r2SCAN+rVV10 predicts that the reaction Al* + 3 F* + SiCl4(g) → Al vacancy + AlF2Cl(g) + SiFCl3(g) at a top Al atom (originally bonded to 2 O and 2 F) on amorphous-phase Al₂O₃, θ(F) = 7.2 nm⁻² (surface area of 1.11 nm² per cell) (remark: this method missed its lab check on which materials etch; one patch of a glass that a learned potential made; the surface is metastable, as it has a lower form) has an overall reaction energy per atom removed of 2.99 eV. r2SCAN+rVV10 gives the reaction Hf* + 4 Cl* + CO(g) → Hf vacancy + HfCl4(CO)(g) at a top Hf atom (originally bonded to 4 O and 3 Cl) on HfO₂(1̄11) (monoclinic, chlorinated surface, 9.2 Cl/nm²) (surface area of 1.31 nm² per cell) (remark: not checked against measurements; includes the strain of a crowded layer; may include a rearrangement of the surface) an overall reaction energy per atom removed of 1.18 eV. ωB97M-V//r2SCAN+rVV10 gives the reaction Al* + 3 F* + Hhfac(g) → Al vacancy + AlF2(hfac)(g) + HF(g) at a top Al atom (originally bonded to 5 F) on (112̄0)-oriented α-AlF₃ (surface area of 1.39 nm² per cell) (remark: r2SCAN+rVV10 missed its lab check on which materials etch) an overall reaction energy per atom removed of 3.12 eV. r2SCAN+rVV10 predicts that the reaction Hf* + 4 F* + 2 SiI4(g) → Hf vacancy + HfF2I2(g) + 2 SiFI3(g) at a top Hf atom (originally bonded to 6 F) on HfF₄ (100) (surface area of 1.52 nm² per cell) (remark: this method missed its lab check on which materials etch) has an overall reaction energy per atom removed of 3.14 eV. ωB97M-V//r2SCAN+rVV10 predicts that the etch reaction HfF4(s) + Htfac(g) → HfF3(tfac)(g) + HF(g) (tfac = trifluoroacetylacetonate) of bulk HfF4 in C2/c (remark: only r2SCAN+rVV10 has a lab check's verdict) has an overall reaction energy per atom removed of 2.50 eV. HSE06-D3(BJ)//r2SCAN+rVV10 predicts that the etch reaction ZrF4(s) + PMe3(g) → ZrF4(PMe3)(g) of bulk ZrF4 in C2/c (remark: only r2SCAN+rVV10 has a lab check's verdict) has an overall reaction energy per atom removed of 1.38 eV.